Simulation summary

r2SCAN+rVV10 run on alpha-titanium aluminium carbide 312 finished: magnetic moment per atom = 0.0 μB/atom
DFT-r2SCAN run on SrMgGe (space group Pnma) finished: magnetic moment per atom = 0.0 μB/atom
DFT-r2SCAN run on monoclinic Lu6Te2S (space group #14) finished: magnetic moment per atom = 0.0 μB/atom
r2SCAN+rVV10 run on triclinic SbTeSe3 (space group #2) finished: magnetic moment per atom = 0.0 μB/atom